(11-20)-oriented V2CSi surface (R-3m), 8.6 Å thick | DFT-r2SCAN | surface energy σ: 2.31 J m-2
(10-10)-oriented cinnabar CdTe surface (P3121), 5.2 Å thick | PET-OMat-S (machine-learned potential) | surface energy σ: 0.21 J m-2
AuSn2 (Fm-3m), (111) surface, 15.4 Å film | WC (remark: doubtful: it includes the strain energy of another functional's geometry) | surface energy σ: 0.49 J m-2
(100)-oriented Cd2ZnS3 surface (I-4m2), 8.1 Å thick | PBE+D3(BJ) (remark: doubtful: it includes the strain energy of another functional's geometry) | surface energy σ: 0.56 J m-2
In2S3 (R-3), (11-20) surface, 9.7 Å film | DFT-r2SCAN (remark: doubtful: it includes the strain energy of another functional's geometry) | surface energy σ: 0.40 J m-2
(11-20)-oriented NiSnAs2 surface (R3m), 6.0 Å thick | DFT (LDA) (remark: doubtful: it includes the strain energy of another functional's geometry) | surface energy σ: 0.70 J m-2
fcc Ir (Fm-3m), (001) surface, 11.6 Å film | DFT-PBE | surface energy σ: 2.79 J m-2
Ti2TaMo3 (Cmmm), (010) surface, 4.6 Å film | DFT-PBEsol | surface energy σ: 2.58 J m-2
(11-20)-oriented HfWN2 surface (P-6m2), 7.4 Å thick | DFT-r2SCAN (remark: doubtful: it includes the strain energy of another functional's geometry) | surface energy σ: 2.67 J m-2
(11-20)-oriented SrLi4CTe surface (R3m), 8.5 Å thick | PET-OMAD-S (machine-learned potential) (remark: doubtful: the cells may differ in a second way, such as a distortion that only some of them made, so their differences needn't come from the stated change) | surface energy σ: 0.30 J m-2
(11-20)-oriented CoCu surface (P-6m2), 6.1 Å thick | PW91 | surface energy σ: 2.30 J m-2
(001)-oriented B20 AuBe surface, 9.3 Å thick | DFT-PBEsol | surface energy σ: 1.35 J m-2
(001)-oriented PbCl2-type CaF2 surface, 3.5 Å thick | DFT (LDA) (remark: doubtful: it includes the strain energy of another functional's geometry) | surface energy σ: 0.45 J m-2 [experiment: CaF2 (Fm-3m): surface energy 0.45 J/m² (298 K)]
(11-20)-oriented SrMgSeTe surface (R3m), 8.7 Å thick | vdW-DF-cx (remark: doubtful: it includes the strain energy of another functional's geometry) | surface energy σ: 0.66 J m-2
PtNiGe2 (Pmc21), (110) surface, 12.4 Å film | PET-OMat-S (machine-learned potential) | surface energy σ: 0.92 J m-2
(110)-oriented SiSe2 surface (I-42d), 6.0 Å thick | DFT-PBE | surface energy σ: 0.45 J m-2
(311)-oriented Ni surface, 9.4 Å thick | EAM (force field) | surface energy σ: 1.97 J m-2 [experiment: Ni (Fm-3m): mean surface energy 2.28 J/m² (crystal-vapor)]
(10-10)-oriented Pb2CdS2Se surface (P-3m1), 3.6 Å thick | DFT-PBEsol | surface energy σ: 0.46 J m-2
(100)-oriented W2MoGe2Si4 surface (Fmm2), 6.9 Å thick | PET-OMAD-S (machine-learned potential) | surface energy σ: 2.02 J m-2
(010)-oriented TiMo2 surface (Fmmm), 6.9 Å thick | EAM (force field) | surface energy σ: 1.90 J m-2
(100)-oriented Si3C surface (Pmn21), 6.7 Å thick | DFT-r2SCAN (remark: doubtful: it includes the strain energy of another functional's geometry) | surface energy σ: 1.44 J m-2
(001)-oriented ordered Zr0.5Ti0.5O2 surface (P21), 15.4 Å thick | DFT-PBE | surface energy σ: 2.09 J m-2
(110)-oriented half-Heusler MgCuBi surface, 6.7 Å thick | DFT-PBEsol | surface energy σ: 0.75 J m-2
(11-20)-oriented Nb2WCN2 surface (P3m1), 7.4 Å thick | MACE-MPA-0 (machine-learned potential) | surface energy σ: 2.27 J m-2
(11-20)-oriented ordered PbSe0.5Te0.5 surface (R-3m), 8.8 Å thick | MACE-MPA-0 (machine-learned potential) | surface energy σ: 0.21 J m-2
(11-20)-oriented Li4CaMgSi2 surface (R3m), 11.2 Å thick | DFT-PBEsol | surface energy σ: 0.79 J m-2
Cd2SSe (R3m), (11-20) surface, 6.4 Å film | DFT-PBEsol (remark: doubtful: it includes the strain energy of another functional's geometry) | surface energy σ: 0.40 J m-2
(0001)-oriented alpha-Co surface, 8.0 Å thick | DFT-PBE | surface energy σ: 2.09 J m-2 [experiment: Co (β (HCP), P63/mmc): mean surface energy 2.1 J/m²]
(010)-oriented InGa2Al3As6 surface (Cm), 18.3 Å thick | PET-OMAD-S (machine-learned potential) | surface energy σ: 0.69 J m-2
CrNbO4 (I41md), (110) surface, 9.4 Å film | DFT-PBE | surface energy σ: 0.89 J m-2
(010)-oriented Na2ZnHfO4 surface (C2/m), 7.8 Å thick | DFT-PBEsol | surface energy σ: 1.54 J m-2
(111)-oriented L12 Ni3Fe surface (Pm-3m), 4.1 Å thick | revPBE (remark: doubtful: it includes the strain energy of another functional's geometry) | surface energy σ: 1.81 J m-2